Calculated properties

crystal	space group	system	method	result
BiGaTeO₆	P312, trigonal	-	r2SCAN	occupation n_2p per O atom 5.0; VBM-referenced center of mass of the occupied O 2p partial DOS -3.15 eV
Rb₃Li₂GaF₉	P-3m1, trigonal	-	r2SCAN	unscreened Drude plasma energy 0.76 eV; smallest eigenvalue of the unscreened plasma frequency tensor 0.03 eV; lowest bulk plasmon energy 1.20 eV; extent of the optically clear region above the plasmon energy 10.01 eV; opaque-surface solar absorptance α_sol 90 %; T_lum (film thickness 10 nm) 100 %
NaZn₂(SeO₃)₂(OH)	Pnma, orthorhombic	-	r2SCAN shifted to the HSE06 gap	direct absorption onset at α = 1 μm⁻¹ 5.91 eV; calculated E_onset − Eg 0.22 eV; direct absorption onset at α = 10 μm⁻¹ 6.10 eV; coefficient of direct absorption for 589 nm light 0.00 per μm; maximum theoretical PV efficiency for a 0.5-micrometer-thick absorber (direct absorption only) 0.0 %
Sc₂VCo₃	R-3m, rhombohedral	-	r2SCAN	mean Bader effective charge QB of Sc 1.47 e; mean Bader effective charge QB of V 0.44 e; mean Bader effective charge QB of Co -1.13 e
KEuPS₄	Pnma, orthorhombic	151Eu nuclear gamma resonance (NGR) spectrum	r2SCAN+rVV10	δIS (Eu, rel. to EuF₃) -12.7 mm/s; signed quadrupole coupling constant (QCC) of Eu -10.67 mm/s; zz component of the Eu electric-field-gradient tensor in its principal axis system -8.49 ×10²¹ V/m²; EFG asymmetry parameter η at the Eu site 0.44
CoMnTe	F-43m, cubic	-	r2SCAN	mean Bader atomic volume of cobalt 13.2 Å^3; mean Bader atomic volume of manganese 12.3 Å^3; mean Bader atomic volume of tellurium 24.4 Å^3
LaCoGa₂	Cmmm, orthorhombic	-	r2SCAN	mean Bader effective charge QB of La 1.47 e; mean Bader effective charge QB of Co -0.53 e; mean Bader effective charge QB of Ga -0.47 e
ReOF₄	C2/c, monoclinic	-	r2SCAN+rVV10 shifted to the HSE06 gap	RI (long-wavelength limit) 1.72; high-frequency relative permittivity 2.94; index of refraction at 589 nm 1.74; long-wavelength birefringence 0.082; optical anisotropy Δn (589 nm) 0.087; reciprocal dispersive power 36
C₁₃H₁₈O₂	P-1, triclinic	-	r2SCAN+rVV10	ΔEf -0.21 eV atom⁻¹
ScZr₂Sb	Cmcm, orthorhombic	-	r2SCAN	CIELAB lightness L* 74; CIE 1976 a* coordinate -2; CIELAB b* 1; CIE 1976 a,b chroma 2
C₁₀H₂₁NO₃	P2₁, monoclinic	-	r2SCAN+rVV10 shifted to the HSE06 gap	RI (long-wavelength limit) 1.59; high-frequency relative permittivity 2.51; index of refraction at 589 nm 1.60; long-wavelength birefringence 0.015; optical anisotropy Δn (589 nm) 0.015; reciprocal dispersive power 74
AgCr₃O₉	C222₁, orthorhombic	-	r2SCAN+U	zz component of the Ag electric-field-gradient tensor in its principal axis system 4.20 ×10²¹ V/m²; EFG asymmetry parameter η at the Ag site 0.24
Cs₄RbReO₆	C2/m, monoclinic	-	r2SCAN	energy above the convex hull 5 meV per atom; crystal binding energy relative to isolated atoms 4.10 eV atom⁻¹; ρ_calc 5.82 g/cm3; heat of formation with spin-orbit effects included -1.758 eV atom⁻¹
Hf₂AgGa₃	Cm, monoclinic	-	r2SCAN	interband imaginary permittivity ε″ at 3 eV 16; interband imaginary permittivity ε″ at 5 eV 14
C₁₂H₁₇N₃O₃	P-1, triclinic	-	r2SCAN+rVV10 shifted to the HSE06 gap	refractive index at 589 nm in a direction 51° from the a axis 1.58; refractive index at 589 nm for light polarized at 37° to b 1.86; refractive index at 589 nm in a direction 44° from the a axis 2.49
Y7Cu3	P63mc	-	r2SCAN	Y 4d projected DOS at the Fermi level (states/eV per Y atom) 0.94; Cu 3d projected DOS at the Fermi level (states/eV per Cu atom) 0.054
ordered LiTa₀.₂₅Nb₀.₇₅O₃	R3, rhombohedral	-	r2SCAN	second-order elastic constant C11 214 GPa; second-order elastic constant C12 61.1 GPa; second-order elastic constant C13 72.3 GPa; second-order elastic constant C33 251 GPa; second-order elastic constant C44 66.0 GPa; second-order elastic constant C14 -8.1 GPa
Sc₂Ni₆Ga	C2/m, monoclinic	-	r2SCAN	400–700 nm absorption cross section per volume of a sphere in water in the small-particle limit 16 μm²/μm³; 700–1350 nm absorption cross section per volume of a sphere in water in the small-particle limit 4.2 μm²/μm³
CeMg₂H₇	P4₁2₁2, tetragonal	-	r2SCAN shifted to the HSE06 gap	no(589 nm) 2.15; refractive index along the c axis at 589 nm 2.18
SrNi6Ga4	P-6m2	-	r2SCAN	CIELAB lightness L* 79; CIE 1976 a* coordinate -1; CIELAB b* 8; CIE 1976 a,b chroma 8
RbLiCd₃O₄	Cm, monoclinic	-	HSE06	calculated VBM–CBM gap 2.10 eV
KSnMoF₆	P3, trigonal	-	r2SCAN+U	V/N 15.5 Å^3/atom
NiPtS₄	C2/m, monoclinic	-	r2SCAN+rVV10	second-order elastic constant C44 46.1 GPa; second-order elastic constant C55 32.1 GPa; second-order elastic constant C66 49.0 GPa; second-order elastic constant C15 -23.7 GPa; second-order elastic constant C25 -23.8 GPa; second-order elastic constant C35 -52.0 GPa
Nb₂Te₉	P-1, triclinic	-	r2SCAN+rVV10	second-order elastic constant C24 5.7 GPa; second-order elastic constant C25 2.2 GPa; second-order elastic constant C26 4.6 GPa; second-order elastic constant C34 7.4 GPa; second-order elastic constant C35 6.3 GPa; second-order elastic constant C36 2.8 GPa